First-principles data

kesterite Cu2ZnGeS4 (space group I-4) by r²SCAN+rVV10 → bulk modulus 87 GPa
Tl2Cu2GeSe4 (space group Fmm2) by r²SCAN+rVV10 → bulk modulus 42 GPa
Ga1 I3 O9 (space group P63, hexagonal) by r2SCAN meta-GGA → bulk modulus 37 GPa
α-NbPd3 by DFT-LDA → bulk modulus 247 GPa
V10Ge3Si3 (space group Fmm2) by r2SCAN meta-GGA → bulk modulus 155 GPa
Ge2 La1 Ru2 (space group I4/mmm, tetragonal) by r2SCAN meta-GGA → bulk modulus 124 GPa
Bi3 Pt2 Te1 (space group P-3m1, trigonal) by r²SCAN+rVV10 → bulk modulus 55 GPa
O48 Sc7 Sr16 Ti1 W8 (space group P-1, triclinic) by r²SCAN+U → bulk modulus 163 GPa